Simulation summary

Osmium incorporated on the hafnium sublattice (OsHf) in baddeleyite-type HfO₂ (charge +2, spin 1, about C1 symmetry) was studied in hybrid DFT (HSE06), where its total net spin on hafnium atoms equals 0.02 electrons, its total net spin on oxygen atoms equals 0.63 electrons and its total net spin on osmium atoms equals 1.35 electrons.

An added F atom (bonded to 1 Zr at 2.07 Å and 1 Hf at 2.17 Å with an angle of 123°; 0.7 Å into the orthorhombic Hf0.5Zr0.5O2 from the interface) at an O vacancy with added F (charge +1; 0.7 Å into the orthorhombic Hf0.5Zr0.5O2 from the interface) in a stack of Hf₀.₅Zr₀.₅O₂ (orthorhombic, (100) orientation) on SiO₂ (amorphous) was studied in PBEsol ΔSCF on HSE06 geometries (remark: atoms' shifts narrowly missed their lab check; one small model of the interface; the alloy is an ordered stand-in), where its core-level F 1s binding energy (from the valence band maximum of orthorhombic Hf0.5Zr0.5O2, calibrated to one measured line) equals 683.65 eV.

Within DFT (r2SCAN), an H-containing As vacancy near the interface of Al₂O₃ on an As-terminated GaAs(001) surface (0.7 Å into the GaAs from interface 1, the upper As-terminated (001) face of GaAs against Al2O3) (remark: one site in one model; includes a wider rearrangement of the stack; the defect moves or rebonds away from this site; not checked against measurements) is found to have a hydrogen binding energy referenced to the isolated atom in the n-type limit (Fermi energy at the CBM of GaAs, positive if favorable) of 3.21 eV.

an O interstitial near where Al₂O₃ meets the (0001) face of Al₀.₂₅Ga₀.₇₅N (4.8 Å into the Al0.25Ga0.75N from interface 1, the Ga face, (0001), of Al0.25Ga0.75N against Al2O3, bonded to 2 Al + 2 Ga at charge +2, bonded to 3 Al at charge -2) was studied in hybrid DFT (HSE06) (remark: one site in one model; includes a wider rearrangement of the stack; the defect moves or rebonds away from this site; this method missed its lab check), where its Hubbard U of the defect level, U_eff, with q = +1 as the middle charge state equals -0.46 eV, its Hubbard U of the defect level, U_eff, with q = 0 as the middle charge state equals 2.71 eV and its Hubbard U of the defect level, U_eff, with q = -1 as the middle charge state equals -1.10 eV.

Within HSE06 ΔSCF on r2SCAN geometries, the calcium-vacancy pair (CaAl–VN) in Al1 N1 (charge -2, atom: N with 3 Al at 1.82 to 1.84 Å and 1 Ca at 2.23 Å, 2.2 Å from the defect) (remark: such values missed their lab check) is found to have a N 1s BE shift vs. pristine crystal of -1.94 eV.

Within optB88-vdW//rev-vdW-DF2, the MeCp-forming step cyclo[C(CH₃)(SiCl₃)CHCHCHCH]* → MeCp* + SiCl₃* on Sc/Si-terminated ScSi (010) (axis lengths c < a < b) (remark: the same calculation in rev-vdW-DF2 missed its lab check; the path may rise further; the barrier may be far too high, as the path may not begin at the reactant's lowest pose; only an estimate, as no saddle converged) is found to have an activation energy from the adsorbed reactant of 0.25 eV and an apparent activation barrier, referenced to the gas-phase reactant of -1.38 eV.

The band of the Si-O stretch of OH bonded to Si (mixed with the bend of OH bonded to Si; motion of the slab's own bonds; one mode per cell) at the reacting site after the step H2O(g) → OH* + H* (at two bonded surface atoms (bare Si and bare Si)) on otherwise H-passivated (110) surface of Si (1.3 nm² cell) was studied in r2SCAN+rVV10 (remark: the product may have lower forms), where its harmonic frequency ω equals 807 cm⁻¹.

Within hybrid DFT (HSE06), yttrium incorporated on the zinc sublattice (YZn) in zincblende ZnS (with the pure elements as reservoirs) (remark: a hybrid suits this metal reservoir poorly; not checked against measurements) is found to have a defect formation energy E^f for a mid-gap Fermi level of -1.73 eV, a ground-state defect charge for E_F − E_V = E_g/2 of 1 e and a charge-state +1 formation energy (E_F at the VB maximum) of -3.42 eV.

the aqueous cleavage of the Si-N bond of Si(NH2)3-NHSiH3 (a cluster model of silicon nitride) by water (helped by H3PO4) (3 further explicit waters, etchant at 1 mol/L, associative path) was studied in LC-ωPBE-D3(BJ)/SMD//B3LYP-D4 (remark: this method missed its lab check; the change with temperature is unreliable; probably overstates the barrier, as another protonated group would leave first; a lower path may exist; ωB97M-V's Si-N barriers are far below those from measured etch rates), where its log10 k (Eyring, per bond, k in s⁻¹, 80 °C, 1 M etchant) equals 7.1 and its log10 k (Eyring, per bond, k in s⁻¹, 160 °C, 1 M etchant) equals 8.4.

AlAs:Sn (F-43m, [Sn] = 1.4×10²¹ cm⁻³, 6.25% of the Al sublattice) (periodic array of neutral dopants, at the undoped r2SCAN lattice, no spin-orbit coupling) was studied in TASK on r2SCAN geometries (remark: not checked against measurements; its carriers are neither clearly free nor bound), where its ΔE_V on doping (host-core aligned) equals -0.033 eV, its spectral weight retained by the valence band edge equals 98 %, its Sn contribution to the valence band maximum equals 2.3 %, its exchange splitting of the valence band maximum (minority minus majority spin) equals 0.031 eV, its conduction-band shift ΔE_c relative to the undoped crystal, aligned at the host cores equals -0.081 eV and its fraction of spectral weight preserved at the conduction band edge equals 99 %.

Within DFT (r2SCAN), an O atom (bonded to 2 Ga and 2 Zn; to 1 Ga and 2 Zn without the defect; 3.10 Å from the defect) at interstitial H (charge -1; as H on metal; nearest metals Zn at 1.7 Å, Zn at 1.7 Å, Ga at 3.1 Å, Ga at 3.2 Å and Ga at 3.4 Å) in amorphous gallium-zinc oxide (1:1 Ga:Zn) (remark: not checked against measurements; a learned potential made the glass; usually not the lowest form at this charge; without the cell's charged background, about 0.2 eV higher per unit of positive charge; with the core hole its sign may differ) is found to have a ΔE_B(O 1s, initial state) with respect to the pristine-film O average of -0.16 eV and an initial-state chemical shift of the O 1s XPS binding energy from the same atom's defect-free value of -0.01 eV.

Within ωB97M-V/SMD//B3LYP-D4, the gallium silicate model compound SiF₃-OGa(OH)₂(H₂O) undergoing Si–O cleavage by HF₂⁻ in aqueous medium (3 further explicit waters, etchant at 1 mol/L, associative path) (remark: this method missed its lab check; includes the metal's uptake of water; the metal may hold too few waters; forms with a further bridge, which can be much lower, were left out) is found to have a ΔE_elec of the reactant complex vs. separated reactants of -69.7 kJ/mol, an electronic energy change from the isolated reactants to the first TS (silicon–fluorine bond formation and hydrogen transfer) of -72.1 kJ/mol, an electronic energy of adduct IM1 with respect to the separated reactants of -109.0 kJ/mol, an electronic energy of TS2 (2 H transfers) relative to the separated reactants of -94.4 kJ/mol, an electronic energy of the addition intermediate Int2 relative to the separated-reactant asymptote of -99.0 kJ/mol and a ΔE_elec of TS3 relative to the reactant asymptote, Si-F bond formation and single H transfer of -91.1 kJ/mol.